First-principles data

## aluminium nitride, complex of a Ti-on-Al substitution and a Zr-on-Al substitution, charge -1, spin 1/2, about Cs symmetry, nucleus: Zr with 5 N at 2.09 to 2.59 Å, part of the defect and with the most spin
hybrid DFT (HSE06) results
remark: hardly checked against measurements for such a metal; the ground state is unsure; much of the isotropic part may be the PAW potential's error; the isotropic part is numerically unsure by about 3 MHz; the orbital term is left out, and may be large; the isotropic part lacks core polarization
isotropic ⁹¹Zr hyperfine coupling a: 34.4 MHz

## monoclinic ZrO2 (space group P21/c), Nb on Zr's site next to interstitial O, charge 0, spin 1/2, about C1 symmetry, nucleus: Zr with 8 O at 2.05 to 2.38 Å, 2.19 Å from the atom with the most spin
r²SCAN on HSE06 geometries results
remark: this charge is never the stable one; the isotropic part is numerically unsure by about 3 MHz; the isotropic part lacks core polarization; in a test radical the isotropic part was over 25% off the all-electron value
isotropic ⁹¹Zr hyperfine coupling a: 11.0 MHz